Simulation summary

r2SCAN predicts that an O atom (bonded to 3 In and 1 Zn; 3.91 Å from the defect) at an O vacancy holding one H (charge +1; as H on metal; the missing O was bonded to 4 In; nearest metals In at 2.2 Å, In at 2.3 Å, In at 2.5 Å, In at 2.5 Å and Ga at 3.5 Å) in amorphous InGaZnO4 of low density (5.53 g/cm³) (remark: such values missed their lab check; a learned potential made the glass) has a quadrupole coupling C_Q of ¹⁷O of -2.32 MHz and a field-gradient asymmetry η of 0.50.